Nb at a Σ3(110) twist GB in bcc Mo, 1 solute atom per 0.84 nm² by RPBE (remark: only its sign in r2SCAN was checked against measurements) => Rice-Wang ΔW_sep per solute, most favorable free-surface site on either side of the fracture (< 0 embrittling) -0.19 eV
fcc Cu Σ9 (221)[11̄0] symmetrical tilt grain boundary with Au impurity, 1 solute atom per 0.77 nm² by r²SCAN (remark: only its sign was checked against measurements) => change in Griffith work of interfacial separation per solute atom (Rice-Wang, negative if embrittling), solute kept at the site where cleavage finds it -0.32 eV, ΔW_sep per unit area, no solute redistribution after cleavage -0.07 J/m^2
W-doped (202̄1)[12̄10] symmetric tilt GB in hcp Ru, 1 solute atom per 0.72 nm² by RPBE (remark: only its sign in r2SCAN was checked against measurements) => Rice-Wang ΔW_sep per solute, most favorable free-surface site on either side of the fracture (< 0 embrittling) -0.19 eV
Si at the Σ3 (111)[1-10] symmetric tilt grain boundary in fcc Ir, one solute atom per 0.77 nm² by GGA-PBEsol (remark: only its sign in r2SCAN was checked against measurements) => Rice-Wang ΔW_sep per solute, most favorable free-surface site on either side of the fracture (< 0 embrittling) -0.70 eV